Simulation summary

At the HSE06 level, calcite-type FeBO3 (R-3c) shows an optical birefringence at a wavelength of 193 nm based on the HSE06 electronic structure of 0.165 and a refractive index n at 193 nm from the HSE06 band structure of 1.63. At the HSE06 level, Cu2CaO4 (I41/a, No. 88) shows an optical birefringence at a wavelength of 193 nm based on the HSE06 electronic structure of 0.857. According to HSE06, MoYF6 (R-3, No. 148) has an optical birefringence at a wavelength of 193 nm based on the HSE06 electronic structure of 0.004 and a refractive index n at 193 nm from the HSE06 band structure of 1.61. According to HSE06, delafossite copper indium oxide has an optical birefringence at a wavelength of 193 nm based on the HSE06 electronic structure of 0.534 and a refractive index n at 193 nm from the HSE06 band structure of 1.86. According to HSE06, TiThBa2O6 (P4/mmm, No. 123) has an optical birefringence at a wavelength of 193 nm based on the HSE06 electronic structure of 0.070 and a refractive index n at 193 nm from the HSE06 band structure of 2.13. According to HSE06, manganese(II) chromate (Cmcm, No. 63) has an optical birefringence at a wavelength of 193 nm based on the HSE06 electronic structure of 0.246 and a refractive index n at 193 nm from the HSE06 band structure of 1.90. At the HSE06 level, Ca2TmTaO6 (Imm2) shows an optical birefringence at a wavelength of 193 nm based on the HSE06 electronic structure of 0.158 and a refractive index n at 193 nm from the HSE06 band structure of 2.66. At the HSE06 level, MgCrO4 (Cmcm) shows an optical birefringence at a wavelength of 193 nm based on the HSE06 electronic structure of 0.222 and a refractive index n at 193 nm from the HSE06 band structure of 2.24. According to HSE06, VRb2F5 (P4/mmm, No. 123) has an optical birefringence at a wavelength of 193 nm based on the HSE06 electronic structure of 0.144 and a refractive index n at 193 nm from the HSE06 band structure of 1.52. At the HSE06 level, BaSr5O6 (C2/m) shows an optical birefringence at a wavelength of 193 nm based on the HSE06 electronic structure of 0.039 and a refractive index n at 193 nm from the HSE06 band structure of 2.14. According to HSE06, MoTl2NaF6 (Fm-3m, No. 225) has an optical birefringence at a wavelength of 193 nm based on the HSE06 electronic structure of 0.000 and a refractive index n at 193 nm from the HSE06 band structure of 2.25. According to HSE06, SnRbTe3 (P-1, No. 2) has an optical birefringence at a wavelength of 193 nm based on the HSE06 electronic structure of 0.357 and a refractive index n at 193 nm from the HSE06 band structure of 1.62. At the HSE06 level, Li2Fe3F8 (P-1) shows an optical birefringence at a wavelength of 193 nm based on the HSE06 electronic structure of 0.020 and a refractive index n at 193 nm from the HSE06 band structure of 1.62. According to HSE06, SnVO4 (Cmmm) has an optical birefringence at a wavelength of 193 nm based on the HSE06 electronic structure of 0.279 and a refractive index n at 193 nm from the HSE06 band structure of 2.24. At the HSE06 level, ScAg5F8 (C2, No. 5) shows an optical birefringence at a wavelength of 193 nm based on the HSE06 electronic structure of 0.056 and a refractive index n at 193 nm from the HSE06 band structure of 1.90. At the HSE06 level, dirubidium chromate (Pnma, No. 62) shows an optical birefringence at a wavelength of 193 nm based on the HSE06 electronic structure of 0.105 and a refractive index n at 193 nm from the HSE06 band structure of 2.06. According to HSE06, Gd2H4S (R-3m, No. 166) has an optical birefringence at a wavelength of 193 nm based on the HSE06 electronic structure of 0.268 and a refractive index n at 193 nm from the HSE06 band structure of 2.56. According to HSE06, MnCs2F5 (P4/mmm, No. 123) has an optical birefringence at a wavelength of 193 nm based on the HSE06 electronic structure of 0.044 and a refractive index n at 193 nm from the HSE06 band structure of 1.72. According to HSE06, Ti2Fe2O7 (C2/m, No. 12) has an optical birefringence at a wavelength of 193 nm based on the HSE06 electronic structure of 0.240 and a refractive index n at 193 nm from the HSE06 band structure of 2.11. At the HSE06 level, MoKRb2Cl6 (Fm-3m, No. 225) shows an optical birefringence at a wavelength of 193 nm based on the HSE06 electronic structure of 0.014 and a refractive index n at 193 nm from the HSE06 band structure of 2.02.